Within GGA-PBEsol, monoclinic Al1 La2 Lu1 O6 (#12) (-3.6% [010] uniaxial strain, lateral dimensions fixed) is found to have a mean electron effective mass of 1.12 electron masses.
Within mBJ, tetragonal O2 Sn1 Sr1 (#99) is found to have a mean electron effective mass of 0.60 electron masses.
trigonal Al3 As1 Sb2 (#156) was studied in GGA-PBEsol, where its mean electron effective mass equals 0.10 electron masses.
monoclinic Ge2 Mg1 N4 Sn1 (#8) was studied in GGA-PBEsol, where its mean electron effective mass equals 0.58 electron masses.
tetragonal O9 Pb3 Sn1 Ti2 (#123) was studied in GGA-PBEsol, where its mean electron effective mass equals 0.69 electron masses.
Within DFT-LDA, cubic Al4 Mg1 O8 Zn1 (#216) (pressure: 20 GPa) is found to have a mean electron effective mass of 0.40 electron masses.
Within GGA-PBEsol, orthorhombic ordered ZnS$_{0.8}$Se$_{0.2}$ (#44) is found to have a mean electron effective mass of 0.15 electron masses.
orthorhombic Ba3 O9 Ti2 Zr1 (#65) ([100] axis strained uniaxially by -0.8%) was studied in GGA-PBE (remark: doubtful: the result may have an error that comes from the set-up or the analysis), where its mean electron effective mass equals 0.64 electron masses.
Within GGA-PBEsol, trigonal Ag6 Al5 Ga1 O12 (#162) is found to have a mean electron effective mass of 0.47 electron masses.
Within MS2, Sr2BiNbO6 (Pmm2) is found to have a mean electron effective mass of 1.84 electron masses.
Within GGA-PBEsol, TiO$_{2}$(B) (#12) (+1.5% (100) biaxial strain) is found to have a mean electron effective mass of 1.97 electron masses. When unstrained TiO2 (anatase, I41/amd) is measured, the electron mass is 1 m_e (approximate).
ZnP2O6 (Cc) (-1% uniaxial strain along [100]) was studied in GGA-PBEsol, where its mean electron effective mass equals 0.51 electron masses.
Within GGA-PBE, monoclinic Nb1 O5 Ta1 (#6) ([100] axis strained uniaxially by -0.75%) (remark: doubtful) is found to have a mean electron effective mass of 0.55 electron masses.
Within r2SCAN meta-GGA, tetragonal Ca1 O2 (#139) is found to have a mean electron effective mass of 1.31 electron masses.
cubic F6 Na3 Sc1 (#225) was studied in SCAN, where its mean electron effective mass equals 0.60 electron masses.
Within GGA-PBEsol, GaBO2S (Ima2) is found to have a mean electron effective mass of 0.36 electron masses.
A sheet of InGaS2 was studied in GGA-PBEsol, where its mean electron effective mass equals 0.21 electron masses.
trigonal Al3 As1 Ga3 P5 (#156) (+0.5% (0001) biaxial strain) was studied in rSCAN, where its mean electron effective mass equals 0.32 electron masses.
cinnabar (HgS) was studied in PBE+D3(BJ) (remark: doubtful), where its mean electron effective mass equals 0.70 electron masses. As measured, HgS (β, F-43m) has an electron mass of 0.028 m_e.
Within GGA-PBE, GeSiN2O (P21) (-2.4% biaxial strain in the (001) plane) is found to have a mean electron effective mass of 0.44 electron masses.
Within GGA-PBEsol, cubic Au1 I6 K2 Lu1 (#225) is found to have a mean electron effective mass of 0.17 electron masses.
Within GGA-PBEsol, cubic perovskite YAlO$_{3}$ is found to have a mean electron effective mass of 0.46 electron masses.
monoclinic Ge1 S2 Se2 Sn1 (#6) was studied in PBE+D3(BJ) (remark: doubtful: the gap is so narrow that the bands may be inverted), where its mean electron effective mass equals 0.41 electron masses.
Within PBE+D3(BJ), trigonal Ga1 In3 S1 Se3 (#156) (pressure: 4 GPa) is found to have a mean electron effective mass of 0.09 electron masses.
Within WC, Sc2AlN3 (Immm) (remark: doubtful) is found to have a mean electron effective mass of 0.31 electron masses.
Within GGA-PBEsol, CsSb4F13 (I-4) is found to have a mean electron effective mass of 1.83 electron masses.
Within GGA-PBEsol, cubic Ca1 O6 Ta1 V1 (#216) (remark: doubtful) is found to have a mean electron effective mass of 0.38 electron masses.
CdF2 (P42/mnm) (-2.4% biaxial strain in the (001) plane) was studied in GGA-PBEsol, where its mean electron effective mass equals 0.41 electron masses. Measurements on unstrained CdF2 (Fm-3m) find an electron mass of 0.4 m_e.
monoclinic ordered Ga$_{0.625}$Al$_{0.375}$N (#8) was studied in GGA-PBE, where its mean electron effective mass equals 0.22 electron masses.
Within GGA-PBEsol, cubic Ge1 O4 Ti1 (#216) (at the lattice parameters of GeSiO$_{4}$) is found to have a mean electron effective mass of 3.60 electron masses.
Within GGA-PBEsol, rhombohedral Ba1 Ga2 O6 Zr1 (#155) is found to have a mean electron effective mass of 0.62 electron masses.
Within PBEsol+D3(BJ), orthorhombic Al1 As3 Ga2 (#44) is found to have a mean electron effective mass of 0.06 electron masses.